Calculated properties

Compound, Symmetry, System, Theory, Result
ZrTaB4, P6/mmm, -, PBEsol, lattice parameter along the a axis 3.119 Å; unit-cell edge length c 6.782 Å
MgZrSb2, R-3m, "(11-20) surface, 4.0 Å film", PBEsol, VBM depth below vacuum 5.10 eV